Crystal, Case, Functional, Remark, Result
aqueous [Ru(HO2)2(H2O)4]⁺, "octahedral, doublet, ligand bound by 2 O, protonated at O ×2; ligand, in any protonation state: peroxide", B3LYP-D4/C-PCM with 12 explicit outer waters, -, mean bond length from Ru to the ligand's O 1.935 Å; mean bond length from Ru to water 2.118 Å; number of hydrogen bonds donated to the outer waters 8; number of hydrogen bonds accepted from the outer waters 4
aqueous [RuO(HO₂)(O₂)(OH)(H₂O)₂] complex, "octahedral, triplet, ligand bound by 2 O, protonated at O; ligand, in any protonation state: peroxide", B3LYP-D4/C-PCM with 12 explicit outer waters, "a ligand is largely a radical, so the oxidation state is only formal", mean bond length from Ru to the ligand's O 1.979 Å; mean bond length from Ru to oxo 1.694 Å; mean bond length from Ru to hydroxide 1.921 Å; mean bond length from Ru to water 2.199 Å; number of hydrogen bonds donated to the outer waters 4; number of hydrogen bonds accepted from the outer waters 4